Simulation summary

According to PBEsol, the (010) surface plane of Zr6C5O (C2/m) (9.9-Å-thick slab) has a DOS near EF (about ±0.2 eV) of 0.444 states/eV per atom.
According to HSE06, the (110) surface plane of V3Mo2Rh (P4/mmm) (8.6-Å-thick slab) has a DOS near EF (about ±0.2 eV) of 0.793 states/eV per atom.
According to PBEsol, the (111) surface plane of Pd2P (Fm-3m) (16.3-Å-thick slab) has a DOS near EF (about ±0.2 eV) of 0.619 states/eV per atom.
According to HSE06, the (110) surface plane of Ca2AuGa (P4/mmm) (5.0-Å-thick slab) (remark: doubtful) has a DOS near EF (about ±0.2 eV) of 0.324 states/eV per atom.
At the vdW-DF-cx level, a film with its surfaces parallel to the (110) planes of NiCu4 (roughly 8 Å in thickness, corresponding to a {210} face of the cubic parent) shows a DOS near EF (about ±0.2 eV) of 0.489 states/eV per atom.
According to r2SCAN, the (110) surface plane of Hf2TaNi (P4/mmm) (13.2-Å-thick slab) has a DOS near EF (about ±0.2 eV) of 0.889 states/eV per atom.
According to LDA, the (010) surface plane of TaSn2 (Fddd) (9.8-Å-thick slab) has a DOS near EF (about ±0.2 eV) of 0.649 states/eV per atom.
According to r2SCAN, Sr3Al2Si2 (Immm) has a DOS near EF (about ±0.2 eV) of 0.264 states/eV per atom.
According to r²SCAN+D3(BJ)-ATM+SOC, the (311) surface plane of Cu3Au-type Pt3Sn (4.8-Å-thick slab) has a DOS near EF (about ±0.2 eV) of 0.684 states/eV per atom.
According to HSE06, the (010) surface plane of Zr3S (Cmcm) (5.0-Å-thick slab) has a DOS near EF (about ±0.2 eV) of 0.930 states/eV per atom.
At the mBEEF level, WFeIr2 (I4/mmm) shows a DOS near EF (about ±0.2 eV) of 0.541 states/eV per atom, a mean Fermi velocity ⟨vF⟩ of 5.496 10⁵ m/s, a spin polarisation in the vicinity of the Fermi level of -12.84 % and a largest local magnetic moment (spin contribution) of 2.764 μB.
According to r2SCAN, the (001) surface plane of V3WCr (C2/m) (11.7-Å-thick slab) has a DOS near EF (about ±0.2 eV) of 0.934 states/eV per atom.
At the LDA level, the (101) surface plane of VCo3Ga2 (P4/mmm) (10.4-Å-thick slab) shows a DOS near EF (about ±0.2 eV) of 0.751 states/eV per atom.
At the PBEsol level, the (101) surface of IrNiSn4 (P4/mmm) (10.9 Å film) shows a DOS near EF (about ±0.2 eV) of 0.327 states/eV per atom.
According to SOGGA, WPd5Cu4 (P4/mmm) has a DOS near EF (about ±0.2 eV) of 0.656 states/eV per atom.
At the PBEsol level, a film with its surfaces parallel to the (100) planes of Sc3SiN (~9 Å thick, indexed on the ordered crystal's axes, outermost Sc replaced by In) shows a DOS near EF (about ±0.2 eV) of 0.526 states/eV per atom.
At the HSEsol level, the (0001) surface plane of Au2CuZn4 (R-3m) (20.4-Å-thick slab) shows a DOS near EF (about ±0.2 eV) of 0.223 states/eV per atom.
At the HSE12s level, B2 VTc shows a DOS near EF (about ±0.2 eV) of 0.269 states/eV per atom and a mean Fermi velocity ⟨vF⟩ of 6.373 10⁵ m/s.
According to r2SCAN, the (100) surface plane of BaGa2Ge2 (Cmcm) (8.8-Å-thick slab) has a DOS near EF (about ±0.2 eV) of 0.270 states/eV per atom.
At the HSE06 level, YRhAu2 (I4/mmm) shows a DOS near EF (about ±0.2 eV) of 0.229 states/eV per atom and a mean Fermi velocity ⟨vF⟩ of 6.289 10⁵ m/s.
At the HSE06 level, the (10-10) surface plane of MgSc2N (P6_3/mmc) (11.1-Å-thick slab) shows a DOS near EF (about ±0.2 eV) of 0.571 states/eV per atom.
At the PBEsol level, the (110) surface of HgTl (Pm-3m) (8.0 Å film) shows a DOS near EF (about ±0.2 eV) of 0.487 states/eV per atom.
At the r²SCAN+D3(BJ) level, TiNb2Mo3 (Amm2) shows a DOS near EF (about ±0.2 eV) of 0.942 states/eV per atom.
According to WC, a film with its surfaces parallel to the (0001) planes of Pt3Zn2 (~11 Å slab cut parallel to {111} of the cubic parent structure, with Ir occupying the outermost Pt sites) has a DOS near EF (about ±0.2 eV) of 0.811 states/eV per atom.
According to PBEsol, a film with its surfaces parallel to the (10-11) planes of Y4Rh2Au (~12 Å thick, indexed on the ordered crystal's axes, outermost Y replaced by Er) has a DOS near EF (about ±0.2 eV) of 1.413 states/eV per atom, a spin polarisation in the vicinity of the Fermi level of -46.32 % and a largest local magnetic moment (spin contribution) of 2.409 μB.
According to r2SCAN, the (11-20) surface plane of PdS (P6_3/mmc) (5.4-Å-thick slab) has a DOS near EF (about ±0.2 eV) of 0.582 states/eV per atom.
According to LDA, Ga4AlN2As3 (R3m) has a DOS near EF (about ±0.2 eV) of 0.076 states/eV per atom.
At the PBEsol level, the (100) surface plane of V8Mo (I4/mmm) (13.4-Å-thick slab) shows a DOS near EF (about ±0.2 eV) of 1.257 states/eV per atom.
At the rMS-RPBEl level, the (100) surface plane of LuPtAl (Pnma) (10.0-Å-thick slab) (remark: doubtful) shows a DOS near EF (about ±0.2 eV) of 0.564 states/eV per atom.
At the rMS-RPBEl level, the (001) surface plane of Pd3Se4 (C2/m) (11.1-Å-thick slab) shows a DOS near EF (about ±0.2 eV) of 0.544 states/eV per atom.
At the LDA level, the (110) surface plane of YRhPdZn (F-43m) (9.1-Å-thick slab) (remark: doubtful) shows a DOS near EF (about ±0.2 eV) of 0.486 states/eV per atom.
At the HSE06 level, the (100) surface of BaMgAg (P4/nmm) (11.7 Å film) (remark: doubtful) shows a DOS near EF (about ±0.2 eV) of 0.616 states/eV per atom.